amorphous HfO2 with 6.7 OH per nm², reaction PH2(tBu) → PH(tBu)* + H* (PH2(tBu) = (tert-butyl)phosphine), 1.19 nm² cell
functional: optB88-vdW//r2SCAN+rVV10
remark: r2SCAN+rVV10 missed its lab check on barriers; from a constrained structure, not a true saddle; one patch of a glass that a learned potential made
activation barrier (from the adsorbed state): 2.06 eV
transition-state energy (relative to the separated reactants): 0.97 eV

Ga DB backed by three N atoms near the interface of SiO₂ with the polar faces of GaN, 0.7 Å into the GaN from interface 1, the Ga face, (0001), of GaN against SiO2, total charge 0, reaction: among the atoms of Ga• + HF, a step that breaks Ga-O, Ga-F, Ga-O and O-H and forms Ga-F and H-H
functional: HISS
remark: one path at one site in one model; an end point may not be fully relaxed; may include a change elsewhere in the stack; not checked against measurements
energy of the final state relative to the neutral dangling bond alone and HF in the gas: -0.76 eV
reaction energy from separated reactants to separated products: 0.48 eV

third intermediate in the aqueous cleavage of the Si-N bond of Si(OSiH3)(NH2)2-NHSiH3 (a cluster model of silicon oxynitride) by water (helped by H3PO4), 3 further explicit waters, etchant at 1 mol/L, associative path; at this point: adduct
functional: ωB97M-V/SMD//B3LYP-D4
Si-N Wiberg bond order (bond to the leaving group): 0.66
intrinsic atomic orbital charge on the central Si: 1.74 e
intrinsic atomic orbital charge on the leaving N: -1.19 e

the gas-phase dissociative electron attachment e⁻ + ZrCl(OH)3 → Zr(OH)3⁻ + Cl
functional: B2GP-PLYP-D3(BJ)//ωB97X-D3(BJ)
remark: not checked against measurements
thermochemical threshold energy at 0 K: 4.88 eV

the gas-phase dissociation CoH(chd)⁺ (rearranged) → Co(chd) + H⁺, chd: 1,3-cyclohexadiene
functional: ωB97M-V//ωB97X-D3(BJ)
remark: not checked against measurements; spin-contaminated; a ground state's spin is unsure
dissociation energy at 0 K: 10.01 eV

restructured amorphous Si₃N₄ with fluorine and NH, one impact of a neutral 50 eV Ar atom, incident along the normal, on a line that passes 1.77 Å from H 0.7 Å above the top and 1.30 Å from N at the top, slab at 0 K
functional: r2SCAN molecular dynamics
remark: not checked against measurements; the total energy wasn't well conserved; one trajectory, not a mean; a learned potential made the glass
kinetic energy of the reflected Ar: 2.83 eV
share of its energy that the reflected Ar keeps: 5.7 %

chlorinated (0001) face of α-phase Al₂O₃ with surface densities of 5.1 nm⁻² for terminal Cl and 5.1 nm⁻² for μ-OH, etch step *AlCl + *OH + HF(g) + HF(g) → *AlCl-F + HF(g) + H2O(g) (HF turning OH into H2O, with a second HF as the proton's relay), 1.37 nm² cell
functional: RPBE//r2SCAN+rVV10
remark: not checked against measurements
activation barrier (from the adsorbed state): 1.36 eV
transition-state energy (relative to the separated reactants): 1.28 eV

bare Cu(111), O atom (bonded to O, and to 2 Cu of the surface; one of 2 alike) of intact adsorbed O3, coverage 1.14 per nm²
functional: RPBE ΔSCF on r2SCAN+rVV10 geometries
remark: at best metastable, as a reacted form is lower
core-level O 1s binding energy (from the Fermi level, calibrated to one measured line): 530.76 eV

interface model 2 of SiO₂ on Si(001), Si dangling bond (backed by three Si, a centre of the Pb family) near the interface, 1.2 Å into the Si from interface 2, total charge 0, reaction: Si-H + H′2 → Si-H′ + HH′
functional: HISS
remark: one path at one site in one model; the reactants have a lower arrangement; the same calculation in HSE06 missed its lab check
forward barrier: 2.61 eV
reaction energy (final less initial state): -0.12 eV

bare RuAl(110), C atom (bonded to 2 H and 2 C) of intact adsorbed (2,4-dimethylpentadienyl)(ethylcyclopentadienyl)ruthenium, coverage 1.00 per nm²
functional: r2SCAN on r2SCAN+rVV10 geometries
remark: partly dissociated, with a bond stretched by over 18%
Bader charge of C (ground state): 0.06 e
Bader charge of C (with the core hole, counting its charge): -1.08 e
adsorbate's gain of Bader electrons with the core hole (which overstates the charge transfer): 0.72

hydroxylated monoclinic ZrO₂(-111) with 4.5 bridging OH nm⁻², bis(cyclopentadienyl)dimethylhafnium adsorbed, 1.33 nm² cell, gas at 10 Pa
functional: transition-state theory on HSE06-D3(BJ)//r2SCAN+rVV10
remark: not checked against measurements; includes a rearrangement of the surface
log10 of the equilibrium fractional coverage by the intact molecule, ignoring reactions (250 °C): -1.7

electron-attachment-induced cleavage of vapor-phase GeCl₃(NC₄H₈) into neutral GeCl₂(NC₄H₈) and the atomic chlorine anion, ligand: pyrrolidino
functional: r2SCAN-D4//ωB97X-D3(BJ)
remark: not checked against measurements
thermochemical threshold energy at 0 K: 0.09 eV

amorphous InGaZnO₄ surface at a coverage of 6.9 OH per nm², surface Zn atom (bonded to 4 O, and to F of the adsorbate; 1.3 Å below the adsorbate-free surface's top heavy atom) beside reacted F2 (split into F (on Ga and Zn) and F (on Ga)), coverage 0.86 per nm²
functional: PBEsol ΔSCF on r2SCAN+rVV10 geometries
remark: its lab check passed, but had no case like this; one small patch, and a learned potential made the glass; the surface is metastable, as it has a lower form; other products may be lower
core-level Zn 2p3/2 binding-energy shift (relative to the substrate's own line): 0.30 eV

Si(111), with one H on each top Si atom, reaction Si-H* + AlMe2(OiPr) → Si-AlMe(OiPr)* + CH4 (ligand exchange on a hydrogen-ended surface), 1.15 nm² cell
functional: HSE06-D3(BJ)//r2SCAN+rVV10
remark: not checked against measurements
adsorption energy before reaction (negative if bound): -0.64 eV
reaction energy (from the separated reactants to the separated products): -0.88 eV
reaction energy (from the separated reactants to the adsorbed products, before desorption): -1.06 eV
desorption energy of the gaseous product: 0.18 eV

vacuum-separated Hf₀.₅Zr₀.₅O₂ (100) slab containing 2 cation layers and constructed from the monoclinic structure (space group P21/c), Hf and Zr in alternate planes, bare
functional: r2SCAN+rVV10
remark: this method missed its lab check
change from the bulk in the spacing between cation layers 1 and 2 (counted from the surface, mean of both faces): -6.5 %

bare W(110), reaction SiH2I2 → SiHI* + H* + I* (in which further bonds part too), 1.13 nm² cell, gas at 10 Pa
functional: transition-state theory on optB88-vdW//r2SCAN+rVV10
remark: r2SCAN+rVV10 missed its lab check on sticking probabilities; a lower, reacted state exists; an upper limit; no saddle was found; other bonds change too
log10 of the net rate per site in s⁻¹, ignoring competing reactions (150 °C): 4.2
log10 of the net rate per site in s⁻¹, ignoring competing reactions (250 °C): 4.1
log10 of the net rate per site in s⁻¹, ignoring competing reactions (350 °C): 4.1
log10 of the net rate per site in s⁻¹, ignoring competing reactions (450 °C): 4.1

pair of neutral As and Hg atoms in vacuum, lowest electronic state found, spin-unrestricted
functional: scalar-relativistic CCSD(T)
remark: unlike r2SCAN's
net number of unpaired spins (2.2 Å apart): 1

gaseous VI2, name: vanadium diiodide
functional: B2GP-PLYP-D3(BJ)//ωB97X-D3(BJ)
remark: not checked against measurements
vertical ionization energy: 8.77 eV

ZrSb₂ (Pnnm), r2SCAN structure, axes c < a < b
functional: LAK
mean Fermi velocity: 4.22 ×10⁵ m/s

the aqueous equilibrium [Ag(C2H3N3)(H2O)2]⁺ ⇌ [Ag(C2H2N3)(H2O)] + H2O + H⁺, ligand, in any protonation state: 1,2,4-triazole
functional: ωB97M-V/C-PCM//B3LYP-D4 with no outer waters and a literature proton hydration energy
remark: the same calculation in ωB97M-V/SMD missed its lab check
pKa at 25 °C: 7.2

Ba on Mo's site in free-standing monolayer 2H-MoS2
functional: r2SCAN+rVV10
remark: the same atoms are lower as another defect; not checked against measurements
formation energy when neutral (from bcc Ba and bcc Mo): 5.36 eV

4H-SiC (P63mc), P on Si's site next to interstitial H, on the hexagonal site of Si, net spin 1 μB at charge +1 and 0 μB at charge 0, in a metastable form at charge +1
functional: DD-r2SCAN
remark: one charge is never the lowest (negative U); such values missed their lab check
vertical emission energy if radiative (electron capture at charge +1): 1.87 eV
vertical photoionization energy (electron release from charge 0): 3.48 eV
vertical photoionization energy (hole release from charge +1): 1.63 eV

HCOOH adsorbate on dimerized Si₀.₅Ge₀.₅(100), 2×1 reconstruction, every dimer atom carrying exactly one Cl, coverage 0.82 per nm², intact
functional: r2SCAN+rVV10
remark: one random arrangement of the alloy
net Bader charge on the adsorbate: -0.03 e
vacuum level shift on adsorption: -0.34 eV

β-Ga2O3 (C2/m), Al on Ga's site next to interstitial H, charge +1, on the Ga site with 6 O at 1.94 to 2.08 Å, atom: Al with 6 O at 1.87 to 1.98 Å, part of the defect
functional: HSE06 ΔSCF on r2SCAN geometries
remark: such values missed their lab check, which had only other elements
core-level Al 2p binding-energy shift (relative to Al on Ga's site at charge 0): 0.36 eV